BaCuFeO3 [Cmce] by r²SCAN+U => theoretical band gap 2.0 eV
orthorhombic SrYGaTe4 [Pnma, no. 62] by PET-MAD, harmonic, on a structure that the potential relaxed and DFT didn't => lowest optical phonon at Γ (negative if imaginary) by a learned potential 17 cm⁻¹, highest phonon at Γ without the LO shift by a learned potential 209 cm⁻¹, lowest phonon among the waves that double the cell (negative if imaginary) by a learned potential 12 cm⁻¹, most imaginary phonon (negative, or 0 if there is none) by a learned potential 0 cm⁻¹, top of the phonon spectrum by a learned potential 220 cm⁻¹, mean phonon frequency by a learned potential 107 cm⁻¹
trigonal Fe4In2O9 [P-3c1, no. 165], (01-13) facet by r2SCAN => surface energy 1.3 J/m²
rhombohedral Ba6Ni3ScHfRuO18 [R3m, no. 160], transition: Néel by HSE06 fit to orders => Curie-Weiss temperature by the fit to orders in HSE06 -97 K
cubic Cu3ZrO4 [Pm-3m, no. 221] by r2SCAN (remark: the magnetic order is undecided) => largest atomic moment 0.24 μB, magnetisation 0.14 T, size of the spin polarisation at Fermi level 90 %, lead of parallel spins over the best other order 3 meV per magnetic atom
Mn3AlAs3 [C2221] by r²SCAN+rVV10 => formation energy -0.4 eV per atom
rhombohedral Ta11Au2C9 [R3m, no. 160] by r2SCAN => theoretical band gap 0.0 eV
Zr6MnRu3Ga2O2 [R-3m] by PBEsol => magnetic moment 0.1 μB per atom
monoclinic B24C3O2 [Cm, no. 8] by HSE06 => theoretical least direct gap 3.42 eV
orthorhombic NaTa3O5F [Immm, no. 71] by r2SCAN => magnetic moment 0.0 μB per atom
cubic YMgCu4 [F-43m, no. 216], (110) facet by r2SCAN => surface energy 1.6 J/m²
triclinic SbSiTe4 [P-1, no. 2], ISPIN = 1 by r²SCAN+rVV10 => formation energy -0.1 eV per atom
LaYMo2N6 [P21/m] by r2SCAN => density 5.40 g/cm³, energy above competing phases 10 meV/atom, cohesive energy 5.90 eV/atom
monoclinic Cu2SnPS4F [P21/c, no. 14], ISPIN = 1 by r²SCAN+rVV10 => formation energy -0.7 eV per atom
trigonal ZnRh2SiS6 [P-31c, no. 163] by r²SCAN+rVV10 => magnetic moment 0.0 μB per atom
triclinic S6O18 [P-1, no. 2] by GW (G₀W₀@r²SCAN) => theoretical band gap 9.5 eV
triclinic BiNiO3 [P-1, no. 2] by r²SCAN+U => magnetic moment 0.0 μB per atom
thiospinel CuTi2S4 [Fd-3m, no. 227] by r2SCAN => bulk modulus 100 GPa
BiCd2Cl7 [P21], (100) surface by r²SCAN+rVV10 => surface energy 0.2 J/m²
LuNiGa2S5 [P3m1] by rev-vdW-DF2 => formation energy -1.0 eV per atom
monoclinic Ni2W2SiO10 [Cc, no. 9] by r²SCAN+U => largest atomic moment 1.71 μB, magnetisation 0.00 T, lead of parallel spins over the best other order -3.4 meV per magnetic atom
cubic BeCr2O4 [Fd-3m, no. 227] by r2SCAN => formation energy -2.5 eV per atom
triclinic La2AlSe5 [P1, no. 1] by r²SCAN+rVV10 => formation energy -1.8 eV per atom
tetragonal NbMoMn4InSn [P4/mmm, no. 123], (001) facet by r2SCAN => surface energy 1.4 J/m²